Calculated properties

the Ag2Pd5Sb (114) surface (space group I4/mmm, no. 139) was studied in RPBE, where its E_ads(O) from RPBE equals 1.86 eV. Within r²SCAN+rVV10, KYTe2 (space group R-3m) is found to have a bulk elastic modulus of 32 GPa. Within r²SCAN+rVV10, Ca4LaTe5 (space group I4/mmm) is found to have a shear modulus G of 28 GPa and a modulus of elasticity in tension of 69 GPa. Mo7CrS16 (space group P-6m2, no. 187) was studied in r²SCAN+rVV10, where its magnetic moment per atom equals 0.00 μ_B/atom. Within DFT (r2SCAN), wurtz-stannite SnCdLi2S4 is found to have a CBM effective mass of 0.30 m0. Within r²SCAN+rVV10, the (010) surface of K2WSe4 (space group Pnma) is found to have a surface energy γ of 0.23 J/m². Within DFT (r2SCAN), Au2Sr3 (space group R-3, no. 148) (remark: another defect is cheaper) is found to have a ΔE for the lowest-energy site swap of two unlike atoms of 1.84 eV. Within r²SCAN+D4, the (110) face of germanium(II) telluride (GeTe) (space group Cmcm, no. 63) is found to have a surface energy γ of 0.25 J/m². The (110) surface of Pt3Sn2 (space group Cmcm) was studied in DFT (r2SCAN), where its surface energy γ equals 1.05 J/m². the TiHf3N (001) surface (space group C2/m, no. 12) was studied in DFT (r2SCAN), where its work function φ equals 4.01 eV. Ti4Zn3Al (space group Pmmm) was studied in r²SCAN+rVV10, where its elongation of the equilibrium morphology equals 1.12, its Wulff shape flatness equals 1.007, its area-weighted mean surface energy from the Wulff construction equals 2.11 J/m², its energy of formation for a particle 5 nanometres in size equals -0.053 eV per atom and its sphericity Ψ of the equilibrium particle shape equals 0.94. Mn3Pb2O8 (space group C2/m, no. 12) was studied in r²SCAN+rVV10, where its E_exfol equals 32.46 meV/Å^2. Within DFT (r2SCAN), PrPdSn (space group Pnma) is found to have a bulk elastic modulus of 88 GPa. Within DFT (r2SCAN), Ni2Sn (space group P63/mmc) is found to have a volumetric mass density of 9.61 g/cc, a formation energy with respect to competing phases of 84 meV atom⁻¹, a cohesive energy of the solid of 4.28 eV per atom and a density of states at the Fermi level of 0.60 per eV per atom. Within DFT (r2SCAN), NiCa4O6 (space group R-3c, no. 167) is found to have a magnetic moment per atom of 0.00 μ_B/atom. Within HSEsol, Hg11SrCs12Sb12Se36 (space group Cm, no. 8) is found to have a calculated band gap with SOC of 1.72 eV, a volumetric mass density of 5.80 g/cc and a formation energy with respect to competing phases of 47 meV atom⁻¹.